Simulation summary

N-decorated (10-13)[1-210] symmetric tilt grain boundary in hcp Ru, interstitial dopant, areal concentration 1.5×10¹⁸ m⁻² | r²SCAN | minimum N–Ru separation: 1.92 Å | Bader charge of the N solute: -1.06 e | increase in normal expansion over the pure, solute-free grain boundary: 0.07 Å
t-KNbO3, 180° domain wall, (100) wall plane, at -1% biaxial strain perpendicular to the polar axis | r²SCAN (remark: not checked against measurements) | domain wall energy: 19.6 mJ/m² | ΔP (across the wall): 99.1 μC cm⁻²
aqueous cleavage of the Si-O bond of Si(OH)3-OAs(OH)2 (a cluster model of arsenic-doped oxide) by acid hydrolysis with H3O⁺, plus 3 explicit H2O, etchant conc. 1 M, proceeding associatively | ωB97M-V/SMD//B3LYP-D4 (remark: this method missed its lab check; probably too high, as the hydronium must stay beside the bond) | electronic energy of the reactant complex relative to the isolated reactants: -51.3 kJ/mol | electronic energy of TS1 (Si–O bond formation and H transfer) relative to the separated reactants: 1.8 kJ/mol | ΔE_elec of the intermediate (adduct) vs. separated reactants: -0.9 kJ/mol | ΔE(TS2, Si–O cleavage + H transfer) vs. separated reactants: 8.6 kJ/mol | electronic energy of the post-reaction complex with respect to the separated reactants: -42.8 kJ/mol
Au substituting for Si at the Σ7 (321)[-111] symmetric tilt grain boundary in diamond-cubic Si, q = 0, areal solute density of 1 per 1.66 nm² | GGA-PBEsol (remark: not checked against measurements) | min E_seg vs. substitutional solute in bulk Si (E_seg < 0: segregation favored): -0.95 eV
a free-standing (001) film of 2 cation layers cut from α-PbO2-type (Pbcn) TiO2, indexed on a 4.5 × 5.5 × 4.9 Å cell, bare | HSE06 on r²SCAN+rVV10 geometries (remark: not checked against measurements; the film left that phase as it relaxed, and what it became depends on the search) | surface excess energy per unit area relative to the parent crystal, averaged over both sides: 0.982 J m-2 | size of the vacuum-level shift from one face to the other: 0.00 eV
aqueous reaction HfF3-OSi(OH)3 + HCl (Hf–O cleavage, Hf silicate cluster model), etchant conc. 1 M, its parts pre-associated, 3 added explicit waters, alternate to the lowest path located, metal takes up the entering group first | ωB97M-V/C-PCM//B3LYP-D4 (remark: this method missed its lab check; the metal has fewer neighbors than in many solids, so may react far more easily than its film; the metal may hold too few waters; ωB97M-V's barriers on metals are below measured ones; forms with a further bridge, which can be much lower, were left out) | effective activation Gibbs energy at 25 °C (maximum rise above the lowest preceding minimum, reactants included): 46.4 kJ/mol
Mg atom dissolved interstitially in amorphous Al2O3, +2 charge state, Fermi level at the middle of the gap, averaged over supercells using the most stable site in each | r²SCAN+rVV10 on r²SCAN geometries (remark: not checked against measurements; a learned potential made the glass) | E_sol vs. bulk Mg: -2.22 eV | solution energy relative to a free Mg atom: -4.03 eV
ruthenium aluminide (RuAl) [No. 221], step (edge ∥ [011]) on the (100) surface (Al termination), unreconstructed, one layer high, from the vicinal (3 -1 1) surface with terraces 6.3 Å wide, third lowest-energy edge termination in PBEsol at midway chemical potentials, whose least coordinated atom is Al with 7 neighbours, with 1 fewer Al atom per period than the crystal and its terraces would have | GGA-PBEsol | decrease in step formation energy per step period upon structural relaxation: -356 meV | additional missing neighbours per period along the step compared with the terraces (within 3.09 Å): 4 | repeat distance along the step: 4.21 Å | step height: 2.98 Å
La-doped ferroelectric orthorhombic HfO2 (Pca2_1) with 12.5% of the cations substituted, the dopants clustered on neighboring sites and charge-compensating vacancies on 3.12% of the O sites, variable-cell relaxation to zero stress, Hf28La4O62 supercell | r²SCAN+rVV10 (remark: the polar phase is strongly distorted) | density (ρ): 9.799 g/cm3 | effective polar-mode frequency: 257 1/cm
Ir(CH2CHCH2)2(CH2CHCH)* → Ir(CH2CHCH2)2* + CH2CHCH* on Ir(111) | harmonic transition-state theory on RPBE//rev-vdW-DF2 | log10 of the forward rate coefficient in s⁻¹ at 200 °C: 11.9 | log10 of the forward rate coefficient in s⁻¹ at 300 °C: 12.3 | log10 of the forward rate coefficient in s⁻¹ at 400 °C: 12.5 | log10 of the reverse rate coefficient in s⁻¹ per surface site at 300 °C, for unit coverages of the reacting species: 5.1
monoclinic hafnium oxide, substitutional Ti on the Hf site (Ti(Hf)), charge-state-specific ground-state geometry | r²SCAN (remark: not checked against measurements) | relaxation volume (charge state -1, electron reservoir at the VBM): -0.8 Å^3 | relaxation volume in charge state -1 with the Fermi level at the conduction band minimum: -1.7 Å^3
gaseous NbF⁺, quartet, cation of: niobium monofluoride | r²SCAN-D4//ωB97X-D3(BJ) (remark: the doublet is spin-contaminated, so the true gap may differ much) | E_el(doublet) − E_el(quartet): 0.55 eV
the aqueous cleavage of the Si-O bond of Si(CH3)-O at a corner of the cage Si4O6, whose other corners bear H (a cluster model of a low-k organosilicate) by OH⁻, 3 further explicit waters, etchant at 1 mol/L, associative path | ωB97M-V/SMD//B3LYP-D4 (remark: this method missed its lab check) | free energy of the pre-reaction complex with respect to the isolated reactants at 25 °C: 39.6 kJ/mol | ΔG of TS1 for Si-O bond formation at 25 °C with respect to the separate reactants: 51.5 kJ/mol | free energy of the adduct intermediate relative to the isolated reactants at 25 °C: 2.7 kJ/mol | free energy of the second transition state (Si–O bond breaking) relative to the isolated reactants at 25 °C: 5.0 kJ/mol | ΔG of the product complex vs. separated reactants (25 °C): -78.6 kJ/mol
GeSi3 [No. 115], Ag at an interstitial site (Ag(i)), alloy with ordered site occupancies | r²SCAN (remark: may be far off, from a poor partition) | net atomic charge of Ag from Bader analysis, defect charge state +1: 0.04 e
clean W(110) surface, reaction [S]* + Mo(C6H6)2 → [S]Mo(C6H6)* + C6H6 at a full inhibitor layer of butanethiol (bound by BuSH → C4H9* + S* + ½ H2; 2.7 per nm²), 1.48 nm² surface unit cell | rev-vdW-DF2//r²SCAN+rVV10 (remark: not checked against measurements; a structure isn't fully relaxed) | reaction energy to the fully separated products, referenced to the separated reactants: 1.33 eV
bare Cu(111) surface, ordered monolayer of the carboxylic acid C7HF5O2 (R-COOH → RCOO* + ½ H2, R = pentafluorophenyl), 3.04 molecules/nm², 1 per cell | rev-vdW-DF2 (remark: not checked against measurements) | grafting energy per molecule from the vapour onto the ungrafted surface (favourable when negative): -0.94 eV | ΔE_rxn per unit area (vs uncoated surface + gas, negative if exothermic): -2.9 eV/nm² | work function of the surface without the monolayer: 5.05 eV
displacement of 3 H2O from aqueous [Ru(H2O)6]³⁺ by one C6H8N3O2⁻ anion to form [Ru(C6H8N3O2)(H2O)3]²⁺, ligand, in any protonation state: L-histidinate | r²SCAN-D4/SMD//B3LYP-D4 with no outer waters (remark: the same calculation in ωB97M-V/SMD missed its lab check; the method's mean absolute error on like measurements is 8.8 log units) | log10 K_assoc at T = 25 °C: 45.2
Co(CO)3(NO)/Al(N(CH3)2)3/H2 thermal ALD process for CoAl on Al/Co-terminated CoAl(110), doses: 10 Pa for 2 s then 100 Pa for 10 s then 100 Pa for 10 s, with 5 s purges | a mean-field microkinetic model on RPBE//rev-vdW-DF2 (worse than guessing on published processes) (remark: this model missed its lab check; growth from the precursor alone may be false; the model has no sink for the precursor's carbon, so any that stays limits growth; saturation is unsure, as dense layers rebuild the surface; self-limited growth, off the film's composition, with solid AlN favoured) | net areal density of Al atoms added per cycle at 400 °C: 0.00 atoms/nm² | net areal density of Co atoms added per cycle at 400 °C: 0.98 atoms/nm²
amorphous In-Ga-Zn oxide (In:Ga:Zn = 2:1:1), In atom (neighbours O at 2.14, 2.19, 2.20, 2.22, 2.31 and 2.34 Å; nearest metal In at 3.30 Å; 4.3 Å from the defect) at an O vacancy (charge +1; the missing O was bonded to 3 In and 1 Zn; nearest metals In at 1.9 Å, Zn at 2.2 Å, In at 2.3 Å, In at 2.4 Å and Ga at 3.3 Å) | LAK on r²SCAN geometries (remark: not checked against measurements; a learned potential made the glass; the isotropic part lacks core polarization; this form is never the stable one in HSE06) | ¹¹⁵In hyperfine tensor average (A_xx + A_yy + A_zz)/3: 80.0 MHz | smallest-magnitude principal value of the ¹¹⁵In hyperfine tensor: 77.0 MHz | ¹¹⁵In hyperfine interaction along the principal axis of second-strongest coupling: 77.0 MHz | principal value of A(¹¹⁵In) with the largest magnitude: 86.0 MHz
amorphous Ga-Zn oxide (Ga:Zn = 1:1), Ga atom (neighbours O at 1.82, 1.86 and 1.88 Å; H at 1.57 Å; nearest metal Zn at 3.04 Å; 1.57 Å from the defect) at interstitial H (charge -1; as H on metal; nearest metals Ga at 1.6 Å, Ga at 2.2 Å, Ga at 3.0 Å, Zn at 3.1 Å and Zn at 3.3 Å) | HSE06 on r²SCAN geometries (remark: such values missed their lab check; a learned potential made the glass; usually not the lowest form at this charge) | C_Q(⁷¹Ga): 13.6 MHz | electric-field-gradient (EFG) asymmetry η: 0.43
indium nitride (InN) [No. 186], I_2 stacking fault on (0001), 2% in-plane biaxial tension (strain) | r²SCAN | excess volume per unit fault area, ΔV/A: 0.064 Å | change in electron potential energy across the fault in the direction of the cation face: -0.266 eV
cation-codoped polar orthorhombic ZrO2 containing Sr (3.12% of cation sites) and Mo (3.12% of cation sites), fully relaxed, one Zr30SrMoO64 special quasirandom structure (SQS), single-domain, x_1 along the long axis and x_3 along P, with P referenced to fluorite | LDA (remark: not checked against measurements) | elastic tensor component C44: 82 GPa | elastic tensor component C55: 86 GPa | elastic tensor component C66: 122 GPa
Ne–Al pair (neutral atoms, isolated), lowest-energy electronic solution found, classical scattering integral over the repulsive part of the pair potential, Al impact on Ne at rest, energy as E_lab | scalar-relativistic r²SCAN (remark: not checked against measurements) | nuclear stopping cross section at 234 eV: 255 eV Å² | nuclear stopping cross section at 701 eV: 422 eV Å² | nuclear stopping cross section at 2337 eV: 563 eV Å² | nuclear stopping cross section at 7011 eV: 674 eV Å²
GaAs [F-43m], under a constant hydrostatic tension of 2 GPa, in tension along [111], other stresses relaxed, stress and strain counted from the hydrostatic state | r²SCAN | minimum eigenvalue of the acoustic tensor at 12.5% tensile strain: 18.8 GPa